{"compound": "LiNbO3-type ZnSnO3", "space_group": "R3c, no. 161", "method": "DFT-HSE06", "calculated E_g (direct) [eV]": 3.20, "calculated density [g cm⁻³]": 6.87, "measured": "band gap = 3.4 eV"}